First-principles data

the aqueous conversion of [VO(H3SiO4)2(H2O)3]⁺ (distorted octahedral, singlet, ligand bound by 2 O, protonated at O ×6) to [VO(H3SiO4)2(H2O)2]⁺ (square pyramidal, singlet, ligand bound by 2 O, protonated at O ×6), balanced by liquid water; ligand, in any protonation state: silicate / LC-ωPBE-D3(BJ)/SMD//B3LYP-D4 with no outer waters (remark: not checked against measurements) / standard Gibbs free energy change at 25 °C: 10.6 kJ mol⁻¹
O vacancy with added N near the amorphous Hf0.5Zr0.5O2/amorphous SiO2 interface, 1.2 Å into the amorphous Hf0.5Zr0.5O2 from interface 1 / HISS (remark: one site in one model; a metastable level in HSE06; the defect moves or rebonds away from this site; includes a wider rearrangement of the stack; its depth differs with its charge; the same calculation in HSE06 missed its lab check) / (+3/+2) charge transition level above the VBM of amorphous Hf0.5Zr0.5O2: 3.35 eV / (+2/+1) charge transition level above the VBM of amorphous Hf0.5Zr0.5O2: 3.04 eV
IrSi [Pnma, orthorhombic], freestanding [001]-oriented nanowire, 1.07 nm in diameter,, 40 atoms per repeat, as Ir20Si20, 300 K, current along the wire, by projection on atomic spheres / r2SCAN meta-GGA / ballistic conductance fraction at undercoordinated sites: 69.0 %
wurtzite ZnO(0001) film sandwiched between N-terminated ZrN(111) electrodes under short-circuit conditions, 8 cation planes thick, rock-salt ZrN strained to fit the film, abrupt single-domain model / PBEsol with a finer k-mesh on r2SCAN+rVV10 geometries (remark: the same calculation in HSE06 missed its lab check; carriers spilled into the film in r2SCAN+rVV10, so barriers and fields reflect a pinned band edge, not the interface) / φBn at the interface where P points from the electrode into the film: 0.89 eV / EC − EF at the interface that the polarisation points towards: -0.24 eV / φBp at the interface where P points from the electrode into the film: -0.17 eV / depth of the valence-band maximum below the electrode Fermi level (P toward the interface): 0.96 eV
indium gallium oxide (amorphous, 1 In per 2 Ga), defect-free, quenched sample 6 / LAK ΔSCF on r2SCAN geometries (remark: such values missed their lab check; a learned potential made the glass) / mean O 1s − In 3d core-level binding energy difference minus that of crystalline In2O3: 0.32 eV / shift in the mean binding-energy separation (O 1s minus Ga 2p) with respect to crystalline β-Ga2O3: -0.16 eV
wurtzite ZnO, S atom occupying an O lattice site neighboring an O vacancy defect (SO–VO), charge +1, spin 1/2, about Cs symmetry, nucleus: S with 4 Zn at 2.24 to 2.30 Å, part of the defect, 2.24 Å from the atom with the most spin / r2SCAN on HSE06 geometries (remark: this charge is never the stable one; the isotropic part lacks core polarization) / isotropic hyperfine parameter a for ³³S: 18.6 MHz / b(³³S) [A∥ = a + 2b]: 4.98 MHz
interstitial C at the Σ7 (321)[-111] symmetric tilt grain boundary in bcc W, one C atom per 0.38 nm² of boundary, pulled along its normal at 0 K with the lateral lattice held, 60-site bicrystal 5.5 Å across at its narrowest with boundaries 13 Å apart, strain counted from the clean bicrystal's length, tension positive / RPBE / normal stress at 0% strain: -2.4 GPa / normal stress at 3% strain: 9.3 GPa / normal stress at 6% strain: 18.4 GPa / normal stress at 9% strain: 25.7 GPa
H3PO4-aided B-N bond scission by H2O in B(NH2)(OH)-NHB(NH2)2 (cluster representing boron nitride), aqueous phase, 3 further explicit waters, etchant at 1 mol/L, an alternative to the lowest path found, associative path / LC-ωPBE-D3(BJ)/SMD//B3LYP-D4 (remark: this method missed its lab check) / Gibbs free energy of activation ΔG‡ at 25 °C for the greatest climb from the reactants or any previously reached minimum: 44.3 kJ mol⁻¹
reaction Sc(Me-amd)Cp2* → ScCp2* + Me-amd* on Al/Sc-terminated Al3Sc(111) precovered with 2.0 (Cp) per nm², 2.03 nm² cell, Me-amd: N,N'-dimethylacetamidinate / rev-vdW-DF2 (remark: this method missed its lab check on clean surfaces' barriers; the barrier may be too high, as the path starts above the reactants' lowest state; the layer rearranges into a higher form than its reference, and a lower one may exist; DFT didn't follow the whole path) / forward activation barrier from the adsorbed reactant: 2.68 eV / transition-state energy referenced to the vapour-phase reactant: 1.64 eV
gaseous AsHMe2, name: dimethylarsine / binary-encounter-Bethe (BEB) theory on G0W0 levels//ωB97X-D3(BJ) (remark: not checked against measurements) / Maxwellian electron-impact ionization rate coefficient at Te = 2 eV: 3.9e-16 m³/s / Maxwellian electron-impact ionization rate coefficient at Te = 3 eV: 2.9e-15 m³/s / Maxwellian electron-impact ionization rate coefficient at Te = 5 eV: 1.8e-14 m³/s / Maxwellian electron-impact ionization rate coefficient at Te = 10 eV: 8.6e-14 m³/s
indium gallium oxide (amorphous, 1 In per 5 Ga), O atom (bonded to 3 Ga; 3.11 Å from the defect) at an O vacancy holding one H (charge -1; as H on metal; the missing O was bonded to 1 In and 2 Ga; nearest metals Ga at 1.3 Å, Ga at 2.0 Å, In at 2.2 Å, Ga at 3.5 Å and Ga at 3.6 Å) / r2SCAN meta-GGA (remark: such values missed their lab check; a learned potential made the glass; metals trap two of the electrons, and in HSE06 such forms are almost never as stable as charge +1) / ¹⁷O quadrupolar coupling constant C_Q: 5.41 MHz / ηQ: 0.51
(01-12) GaF3 with one additional GaF3 unit, reaction Ga(TMEDA)* + 3 F* → GaF3(TMEDA)(g) (TMEDA = tetramethylethylenediamine) at the added Ga atom (originally bonded to 6 F), 2.01 nm² cell / RPBE//r2SCAN+rVV10 (remark: not checked against measurements) / E_des(etch product): 1.62 eV
SiH2Br2 on the Sc/Si-terminated ScSi(010) surface (c < a < b setting) / rev-vdW-DF2 (remark: this method missed its lab check on binding energies; an adsorbate has partly split; some starts fell apart, so it may be short-lived) / ΔG_ads (harmonic approximation, 200 °C, 10 Pa): -1.97 eV / ΔG_ads (harmonic approximation, 300 °C, 10 Pa): -1.73 eV / ΔG_ads (harmonic approximation, 400 °C, 10 Pa): -1.49 eV
reaction IrO(Cp)* → IrO* + (Cp)* on Ir(100) / harmonic transition-state theory on rev-vdW-DF2 (remark: this method missed its lab check on barriers) / 300 °C reverse rate constant per site at unit coverages, log10(k/s⁻¹): -1.4
wurtzite Al0.67Sc0.33N(0001) film sandwiched between Ti-terminated TiN(111) electrodes under short-circuit conditions, 8 cation planes thick, ordered alloy with zigzag chains of the rarer cation, rock-salt TiN strained to fit the film, abrupt single-domain model, with Pt in place of the metal of the electrode's first plane at its top interface, polarized away from the top interface / r2SCAN+rVV10 (remark: not checked against measurements; the electrode is strained by up to 5.6%; an electrode reconstructed) / zero-field Pz of the mid-film structure (layered hexagonal reference): 106.9 μC cm⁻² / electric displacement at the centre of the film: 107.0 μC cm⁻² / out-of-plane strain at the film center relative to bulk with the same in-plane lattice parameters: 0.1 %
NH3* → NH2* + H* on Rh(111) already carrying 11.9 × 10¹⁴ F adatoms/cm², 1.01 nm² cell / harmonic transition-state theory on RPBE//rev-vdW-DF2 / log10 kf(200 °C) in s⁻¹: -17.0 / log10 kf(300 °C) in s⁻¹: -11.8 / log10 kf(400 °C) in s⁻¹: -8.1